Simulation summary

| crystal | space group | system | functional | remark | result |
|---|---|---|---|---|---|
| atomic Cl on Cl-precovered Mo(321) (7.2 Cl/nm²) | - | 1.11 nm² surface supercell | optB88-vdW//rev-vdW-DF2 | the same calculation in rev-vdW-DF2 missed its lab check on clean surfaces | binding energy to the surface (negative if bound) -3.89 eV; coverage-induced change in adsorption energy from the clean surface (positive if weaker) 0.78 eV |
| α-aluminum(III) oxide | R-3c | interstitial nitrogen atom (N<sub>i</sub>), charge +1, spin 1, about C1 symmetry, nucleus: Al with 6 O at 1.79 to 1.99 Å, 2.4 Å from the atom with the most spin | DD-PBE0 on HSE06 geometries | a lower, rearranged state exists; the ground state is unsure | ²⁷Al nuclear quadrupole coupling constant (NQCC) 5.35 MHz; site spin magnetisation (Voronoi-cell integration) 0.005 electrons |
| 6-atom Sn cluster on the Ru(0001) surface | - | most stable configuration found, no reaction with the surface | RPBE | the same calculation in r2SCAN+rVV10 missed its lab check | island binding energy per atom with respect to well-separated adatoms (> 0 if bound) 0.11 eV; detachment energy of one atom to an isolated adatom 0.09 eV; average energy per atom needed to remove all atoms of the cluster from the surface to vacuum as free atoms 3.99 eV; dissociation energy into adsorbed 4-atom and 2-atom clusters 0.05 eV; dissociation energy into adsorbed 3-atom and 3-atom clusters -0.02 eV |
| interstitial O at the coincidence interface of Al3Sc(111) with Ti(0001) | - | one solute atom per 0.87 nm², matched at 1:4 surface cells, rotated by 0°, Ti strained by -1.6% and -1.6% | r²SCAN | this method missed its lab check; an idealized interface, with no sites tried inside the Ti; the conductor would break within itself first | Rice-Wang strengthening energy per solute atom (positive = strengthening, negative = embrittling), solute remaining on the Ti surface -1.34 eV; Δ(2γ_int), solute on the Ti fracture surface -0.25 J m-2 |
| gaseous SbH2(OEt)⁻ | - | doublet, anion of: ethoxodihydridoantimony | ωB97X-D3(BJ) | - | Sb partial atomic charge (Hirshfeld) -0.17 e; lowest Hirshfeld charge q(H) of any H atom bonded only to the central Sb -0.18 e; highest Hirshfeld charge on a terminal H atom bonded to the central Sb -0.10 e; q<sub>Hirshfeld</sub>(OEt) -0.55 e; Hirshfeld atomic spin population of antimony 0.73; min. Hirshfeld spin pop. per terminal H on central Sb 0.01 |
| β-ZrF<sub>4</sub>(-111) surface | - | reaction Zr* + 4 F* + 4 CH4(g) → Zr vacancy + Zr(CH3)4(g) + 4 HF(g) at a top Zr atom (originally bonded to 6 F), surface unit cell of 1.80 nm² | HSE06-D3(BJ)//r2SCAN+rVV10 | r2SCAN+rVV10 missed its lab check on which materials etch | energy change of the overall reaction per etched atom 11.94 eV |
| W(CH3C(CH2)(CH3)N) adsorbed on Si-terminated tetragonal WSi2(112) | - | - | optB88-vdW//rev-vdW-DF2 | the same calculation in rev-vdW-DF2 missed its lab check | formation energy relative to W(s), CH<sub>4</sub>(g), NH<sub>3</sub>(g) and H<sub>2</sub>(g) 2.63 eV |
| adsorbate-free Si<sub>0.75</sub>Ge<sub>0.25</sub>(001)-(2×1) with its in-plane lattice constrained to that of Si (−1.0%) | - | reaction PH3(g) → PH2* + H* (dissociative adsorption; PH2 goes to the Si atom and H to the Ge atom) at the two atoms of one dimer (bare Si and bare Ge), surface cell area 2.36 nm² | transition-state theory on r2SCAN+rVV10 | this method missed its lab check on barriers; one random arrangement of the alloy | log10 of the surface reaction rate constant in s⁻¹, starting from the adsorbed state, at 1000 °C 9.4 |
| gaseous InBr3(NCMe) | - | name: (acetonitrile)tribromoindium | binary-encounter-Bethe (BEB) theory on Hartree-Fock orbitals with an ωB97M-V threshold | not checked against measurements | electron-impact total ionization cross section (TICS) at 70 eV 21.7 Å²; electron-impact total ionization cross section (TICS) at 100 eV 20.7 Å²; electron-impact total ionization cross section (TICS) at 200 eV 16.1 Å²; electron-impact total ionization cross section (TICS) at 500 eV 9.35 Å²; electron-impact total ionization cross section (TICS) at 1000 eV 5.67 Å² |
| free-standing HfO<sub>2</sub> slab (parent phase: polar orthorhombic Pca21, orientation: (100), cation layers: 6) | - | polar axis along c, 1 H<sub>2</sub>O adsorbed on each surface per 25 Å² cell | r2SCAN+rVV10 | not checked against measurements | cation layer 1–2 spacing (surface layer = 1, avg. of both sides) 2.614 angstrom; cation layer 2–3 spacing (surface layer = 1, avg. of both sides) 2.623 angstrom; cation layer 3–4 spacing (surface layer = 1, avg. of both sides) 2.620 angstrom |
| bare Ru(0001) versus amorphous Si<sub>3</sub>N<sub>4</sub> with 4.3 NH<sub>2</sub> and 4.3 NH per nm² | - | initial uptake of tetrakis(dimethylamido)titanium after the inhibitor aniline (100 Pa; a full layer wherever it stays), under 10 Pa of precursor | transition-state theory on rev-vdW-DF2//r2SCAN+rVV10 (no better than guessing on published processes) | this method missed its lab check on sticking probabilities; first steps on ideal surfaces, not a film's selectivity; one patch of a glass that a learned potential made; the slab has a lower form; this approach missed its lab check on selectivity; uptake on Ru(0001) may be too high | base-10 logarithm of the uptake rate on Ru(0001) relative to Si<sub>3</sub>N<sub>4</sub> at 150 °C -2.2; base-10 logarithm of the uptake rate on Ru(0001) relative to Si<sub>3</sub>N<sub>4</sub> at 250 °C -2.3; base-10 logarithm of the uptake rate on Ru(0001) relative to Si<sub>3</sub>N<sub>4</sub> at 350 °C -2.4 |
| gaseous Hf(SiCl3)Cl3 | - | name: trichloro(trichlorosilyl)hafnium | ωB97M-V without VV10//ωB97X-D3(BJ) | - | dipole moment μ 2.18 D |
| gas-phase reaction Al(N(CH3)2)(C2H5)2 → Al(N(CH3)2)(C2H5)(CH2) + CH3 | - | - | PBE0-D3(BJ) | not checked against measurements | ΔH<sub>r</sub>(T = 298 K) 336.0 kJ mol⁻¹; reaction entropy at 298 K and 1 bar 162 J/(mol K) |
| an adlayer of atomic F on Co/Si-terminated CoSi2(110) | - | 1.21 nm² cell | rev-vdW-DF2 | the surface itself rearranges; lies above a mixture of thinner and denser layers in rev-vdW-DF2; may be far too high, as forms that rebuild the surface were set aside | electron work function at a surface coverage of 14.0 nm⁻² 6.66 eV; mean atoms-in-molecules (Bader) net charge per adsorbate at 14.0 per square nanometre -0.81 e |
| oxygen interstitial near the interface between orthorhombic HfO<sub>2</sub>(100) and amorphous SiO<sub>2</sub> | - | 1.3 Å into the amorphous SiO2 from interface 1, bonded to 1 O + 1 Si at charge 0, bonded to 1 Hf + 1 Si at charge -2 | HSE | one site in one model; this method missed its lab check | isotropic O-17 hyperfine coupling constant of the atom with the largest spin density, charge state -1 -42.9 MHz |
| B-substituted wurtzite GaN (8.33% cation-site substitution) | - | zero stress, one Ga<sub>44</sub>B<sub>4</sub>N<sub>48</sub> special quasirandom structure (SQS) | r2SCAN+rVV10 | not checked against measurements | low-frequency dielectric constant for E ⊥ c, clamped cell 9.74; static k value along c at fixed strain 10.92 |